At the rev-vdW-DF2 level, the band of the Si-O stretch of O bonded to Si and Zn (one mode per cell) at the reacting site after the step Zn-O-H* + Hf(NMe2)4 → Zn-O-Hf(NMe2)3* + HNMe2 (earlier: ZnMe2 binds at O-H and loses Me as CH4, then H2O replaces the grafted group's Me with OH, releasing CH4) on α-cristobalite SiO2(101) slab bearing 4.9 single silanols (≡Si-OH) per square nanometer of surface (cell covering 1.6 square nanometres) (remark: the product may have lower forms) shows a mean bond distance of the stretching bonds of 1.592 Å.